Task: estimate the transition-state theory on r²SCAN+rVV10 result for the reaction Se-Se + HBr → Se-Br + H-Se of one molecule with one Se-Se bond in GeSe2 glass (d(Se–Se) = 2.34 Å for a single typical bond, attacked Se: 1 Se, 1 Ge, leaving Se: 1 Se, 1 Ge, 102° to the bond) (remark: not checked against measurements; a learned potential made the glass; the highest of 2 saddles; the attacked bond doesn't fully break; no tunnelling or back reaction).
Answer: log10 of the frequency factor in s⁻¹ at 25 °C, zero-point term included 13.0, lg k at 400 °C (rate constant k in s⁻¹, reactant molecule already beside the bond) -0.1, log10 of the rate in s⁻¹, normalized per bond, at the equilibrium gas loading for 1 bar and 400 °C -3.8, log10 of the frequency factor in s⁻¹ at 400 °C, zero-point term included 13.1, lg k at 900 °C (rate constant k in s⁻¹, reactant molecule already beside the bond) 5.5 and log10 of the rate in s⁻¹, normalized per bond, at the equilibrium gas loading for 1 bar and 900 °C 0.6

Task: estimate the transition-state theory on r²SCAN+rVV10 result for the reaction Si-C + CH3OH → Si-OCH3 + H-C of one molecule with one Si-C bond in a-SiC:H with 42 at.% H (modeled as Si40C44H60) (at one 1.88 Å bond picked as typical, with the attacked Si bonded to 3 C and 1 Si, and the leaving C to 2 H and 2 Si at angles of 101°, 113° and 116° to the bond) (remark: not checked against measurements; the glass is a bond-switching model; no tunnelling or back reaction).
Answer: log10 of the frequency factor in s⁻¹ at 25 °C, zero-point term included 13.9, lg k at 400 °C (rate constant k in s⁻¹, reactant molecule already beside the bond) -9.2, log10 of the rate in s⁻¹, normalized per bond, at the equilibrium gas loading for 1 bar and 400 °C -18.2, log10 of the frequency factor in s⁻¹ at 400 °C, zero-point term included 12.8, lg k at 900 °C (rate constant k in s⁻¹, reactant molecule already beside the bond) -0.2 and log10 of the rate in s⁻¹, normalized per bond, at the equilibrium gas loading for 1 bar and 900 °C -8.8